Calculated properties

crystal; system; functional; remark; result
α-cristobalite SiO2(101) with 4.9 Si-H per nm²; etch step (*O)3SiH + HF(g) + H2O(g) → (*O)3SiF + H2(g) + H2O(g) (HF replacing H, with H2O as the proton's relay), 1.63 nm² cell; transition-state theory on rev-vdW-DF2//r2SCAN+rVV10; r2SCAN+rVV10 missed its lab check on barriers; "log base 10 of the per-second reaction rate constant of the adsorbed species at 25 °C -7.8; log base 10 of the per-second reaction rate constant of the adsorbed species at 250 °C 0.2; log base 10 of the per-second reaction rate constant of the adsorbed species at 600 °C 4.4"
Si(111) covered by 1 ML H (one per top Si atom); "etch step (*Si)2SiF2 + HF(g) + NH3(g) → (*Si)SiF3 + *SiH + NH3(g) (HF breaking the Si-Si back bond, with NH3 as the proton's relay; once the site has reacted with 1 HF), 1.15 nm² supercell"; transition-state theory on HSE06-D3(BJ)//r2SCAN+rVV10; r2SCAN+rVV10 missed its lab check on barriers; "log10 k (k in s⁻¹) at 25 °C, starting from an intermediate 1.7; log10 k (k in s⁻¹) at 250 °C, starting from an intermediate 6.7; log10 k (k in s⁻¹) at 600 °C, starting from an intermediate 9.5"
Si0.5Ge0.5(100)(2×1) with one H per dimer atom; "etch step (*Ge)2Ge(OH)2 + H2O(g) + H2O(g) → (*Ge)Ge(OH)3 + *GeH + H2O(g) (H2O breaking the Ge-Ge back bond, with a second H2O as the proton's relay; once the site has reacted with 1 H2O), 1.22 nm² supercell"; transition-state theory on r2SCAN+rVV10; "this method missed its lab check on barriers; a lower path may exist; one random arrangement of the alloy"; "log10 of the kinetic constant in s⁻¹ for the adsorbed molecule passing over the barrier at 25 °C -22.1; log10 of the kinetic constant in s⁻¹ for the adsorbed molecule passing over the barrier at 250 °C -7.4; log10 of the kinetic constant in s⁻¹ for the adsorbed molecule passing over the barrier at 600 °C 0.4"